LDA predicts that 2H-CrSe$_{2}$ (under biaxial strain of -2% in the (0001) plane) has a volume per atom of 17.4 Å³ per atom. MACE-MPA-0 (machine-learned potential) predicts that AlInMgO$_{4}$ (Imma) (under biaxial strain of -0.75% in the (001) plane) has a volume per atom of 11.4 Å³ per atom. PBEsol gives Ge$_{7}$Si$_{3}$ (R3m) a computed energy gap of 0.36 eV. PBEsol predicts that HfSnGe2O8 (I-4) (+1.6% uniaxial strain along [001]) has an E(ε) − E(0) of 1.593 meV/atom and a uniaxial stress (tension positive) of 3.350 GPa. PBE gives GaAl$_{4}$P$_{4}$Sb (Cm) (under biaxial strain of -1.5% in the (001) plane) a reciprocal of the direction-averaged inverse hole effective mass of 0.330 m_e, an E(ε) − E(0) of 4.058 meV/atom and a mean in-plane stress σ$_{∥}$ (positive = tensile) of -1.933 GPa. WC predicts that GaScN$_{2}$ (R-3m) (lattice parameters set to ScInN$_{2}$ values) has a computed energy gap of 1.40 eV. GW (G₀W₀@PBEsol) predicts that PbSi$_{5}$C$_{6}$ (P3m1) has a computed minimum direct band gap of 1.701 eV. PBE predicts that Ni$_{3}$CoB$_{2}$ (Fmm2) (uniaxial [001] strain of +3%) has a largest Co–ligand distance in the first coordination shell of 2.707 Å and an average transverse strain of -0.856 %.